Simulation summary

RPBE run on CsCl-type cesium bromide finished: bulk elastic modulus = 8 GPa [observed: bulk modulus = 15.7 GPa (B2 (CsCl-type))]
HSEsol run on orthorhombic perovskite OsNaO3 finished: cell volume per atom = 10.6 Å3/atom